Calculated properties

[r²SCAN ΔSCF on r²SCAN+rVV10 geometries] hydroxylated monoclinic HfO2(-111), with 2.3 terminal OH and 2.3 bridging OH per nm², surface Hf atom (bonded to 6 O, and to O of the adsorbate; 1.6 Å below the adsorbate-free surface's top heavy atom; one of 2 alike) beside intact adsorbed Si(OEt)4, coverage 0.76 per nm² (remark: its lab check passed, but had no case like this; less sure for a transition metal in a compound): Hf 4f7/2 BE shift from the substrate signal = -0.01 eV, Hf 4f7/2 BE shift from the substrate line (initial-state part only) = -0.11 eV, final-state (screening) contribution to the Hf 4f7/2 binding energy shift from the substrate line = 0.10 eV